We ran r²SCAN on a neutral Cs vacancy in Cs2NaWF6 in Fm-3m (30-atom cell) (remark: doubtful: the average over energy may be far from the value at the Fermi level itself, and can even change the other way) and found that its density of states within about 0.4 eV of the Fermi level is 0.866 states/eV per atom.